Computed values

With RPA@r2SCAN, we obtain for orthorhombic RuCuO₃ in Pmmm, #47 a formation energy of -0.69 eV/atom.

Calculations on orthorhombic Pd₂B in Pnnm, #58 with HSE06 yield a formation energy of -0.39 eV/atom.

Calculations on CdInBiTe in R3m with r2SCAN+D3(BJ) (remark: doubtful: it includes the strain energy of another functional's geometry) yield a formation energy of -0.26 eV/atom.

Calculations on tetragonal NaGaGeO₄ in I4̄, #82 with r2SCAN yield a formation energy of -2.00 eV/atom.